Calculated properties

| compound | case | theory | remark | result |
|---|---|---|---|---|
| interstitial H near the interface of pseudomorphic Ge on Si(001) | 4.1 Å into Si from interface 1, 2 Si bonds at q = +1, 1 Si bonds at q = -1 | TASK | one site in one model; its depth differs with its charge; the same calculation in HSE06 missed its lab check | effective correlation energy U (charge 0) -0.17 eV |
| interstitial oxygen near the 4H-SiC(0001)/Al2O3 interface | 0.4 Å into the amorphous Al2O3 from interface 2, the C face, (000-1), of 4H-SiC against Al2O3, bonded to 1 C + 2 Si at charge +2, bonded to 1 Al + 1 C at charge -2 | TASK | one site in one model; its depth differs with its charge; the same calculation in HSE06 missed its lab check | effective correlation energy U (charge +1) -0.86 eV |
| gallium vacancy near the interface of SiO2 with the two polar faces of GaN | 1.2-Å depth in GaN relative to interface 2, (000-1) (N-polar) GaN face adjoining SiO2, bonded to 4 N atoms | r²SCAN | one site in one model; the defect moves or rebonds away from this site; not converged with the cell's size; an unsure charge correction; the same calculation in HSE06 missed its lab check | effective correlation energy U (charge -2) 0.24 eV |
| oxygen interstitial close to the amorphous Al2O3/amorphous In3GaZn2O8 interface | interface 1, 2.2 Å into a-Al2O3, bonds to 1 Al + 1 In + 1 O (q = +2) and to 2 Al + 1 In (q = -2) | r²SCAN | one site in one model; the defect moves or rebonds away from this site; not converged with the cell's size; its depth differs with its charge; the same calculation in HSE06 missed its lab check | effective correlation energy U (charge -1) 0.41 eV |
| In vacancy close to the interface between HfO2 and the In-terminated InAs(001) surface | 3.5 Å into the InAs from interface 2, the lower cation-terminated (001) face of InAs against HfO2, at a site bonded to 4 As | r²SCAN | one site in one model; the defect moves or rebonds away from this site; not converged with the cell's size; the same calculation in HSE06 missed its lab check | effective correlation energy U (charge 0) -0.75 eV |
| C on Si's site near the interface of nitrided SiO2 on the polar faces of 4H-SiC | in a-SiO2 at a distance of 1.9 Å from interface 2, where the 4H-SiC (000-1) C face meets nitrided SiO2, at a position bonded to 4 O | r²SCAN | one site in one model; includes a wider rearrangement of the stack; its rebonding leaves an atom further out short of a bond; involves a charge that breaks a bond of the interface's own; not converged with the cell's size; the same calculation in HSE06 missed its lab check | effective correlation energy U (charge 0) 1.15 eV; effective correlation energy U (charge -1) 0.52 eV |
| In_P near the Al2O3/In-terminated InP(001) interface | 1.1 Å into the InP from interface 2, the lower cation-terminated (001) face of InP against Al2O3, at a site bonded to 4 In | TASK | one site in one model; includes a wider rearrangement of the stack; the same calculation in HSE06 missed its lab check | effective correlation energy U (charge +3) -0.04 eV; effective correlation energy U (charge +2) 0.85 eV; effective correlation energy U (charge +1) -0.07 eV; effective correlation energy U (charge 0) 0.33 eV; effective correlation energy U (charge -1) 0.50 eV |
| substitutional nitrogen (N_O) near the interface in an amorphous Al2O3-on-InGa3Zn2O8 stack, both layers amorphous | site with 1 Al, 1 Ga and 1 Zn neighbors in amorphous InGa3Zn2O8, 0.2 Å away from interface 1 | TASK | one site in one model; not converged with the cell's size; the same calculation in HSE06 missed its lab check | effective correlation energy U (charge 0) 1.00 eV |
| arsenic vacancy near the interface of (110)-oriented In0.5Ga0.5As with Al2O3 | 0.6 Å into the In0.5Ga0.5As from interface 1, the upper (110) face of In0.5Ga0.5As against Al2O3, at a site bonded to 1 Al + 2 Ga + 1 In | TASK | one site in one model; includes a wider rearrangement of the stack; not converged with the cell's size; the same calculation in HSE06 missed its lab check | effective correlation energy U (charge 0) -0.09 eV |
| Ga on As's site near the interface of pseudomorphic In0.5Ga0.5As on InP(001) | 9.6 Å into the In0.5Ga0.5As from interface 2, at a site bonded to 2 Ga + 2 In | r²SCAN | one site in one model; the same calculation in HSE06 missed its lab check | effective correlation energy U (charge -1) 0.33 eV |
| O interstitial in amorphous In-Ga-Zn-O (In:Ga:Zn = 10:1:1) | at a site where it relaxes in charge state 0 to a peroxide ion, with O–In bonds of 2.17 and 2.21 Å on one O and 2.16 and 2.24 Å on the other | r²SCAN | a learned potential made the glass; not checked against measurements, and a related check on crystals missed; a single hole may be bound too weakly; one site in one model; includes a lasting rearrangement of the glass | effective correlation energy U -0.77 eV |
| As vacancy near the interface of pseudomorphic In0.5Al0.5As on In0.5Ga0.5As(001) | 9.5 angstroms inside the In0.5Ga0.5As from interface 2, at a site with 2 Ga and 2 In bonds | r²SCAN | one site in one model; the defect moves or rebonds away from this site; not converged with the cell's size; the same calculation in HSE06 missed its lab check | effective correlation energy U (charge -2) -0.11 eV |
| hydrogen interstitial close to the amorphous La2O3/amorphous SiO2 interface | distance to interface 1 = 3.1 Å, in a-La2O3, local coordination 1 La + 1 O at q = +1, 3 La at q = -1 | HSE | one site in one model; the H stays a proton, with its electrons on the stack's own atoms; this method missed its lab check | effective correlation energy U (charge 0) -1.43 eV |
| oxygen interstitial close to the amorphous HfO2/amorphous In3GaZn2O8 interface | distance to interface 1 = 5.9 Å, in a-HfO2, local coordination 2 Hf + 1 O at q = +2, 3 Hf at q = -2 | r²SCAN | one site in one model; includes a wider rearrangement of the stack; the defect moves or rebonds away from this site; not converged with the cell's size; its depth differs with its charge; the same calculation in HSE06 missed its lab check | effective correlation energy U (charge -1) -0.41 eV |
| a Si vacancy near the interface of Si2N2O on Si(001) | 9.0 Å into the Si from interface 2, at a site bonded to 4 Si | HISS | one site in one model; the defect moves or rebonds away from this site; a broken-symmetry spin state; the same calculation in HSE06 missed its lab check | effective correlation energy U (charge -1) 0.29 eV |
| oxygen vacancy near the interface of (0001)-oriented GaN with Al2SiO5 | 2.6 Å deep in a-Al2SiO5 on Ga-face GaN (0001), interface 1, 2 Si neighbours | HSE | one site in one model; a nearby site is lower; a lower state of another sort isn't counted; includes a wider rearrangement of the stack; not converged with the cell's size; a lower structure may be missing; this method missed its lab check | effective correlation energy U (charge +1) -0.46 eV |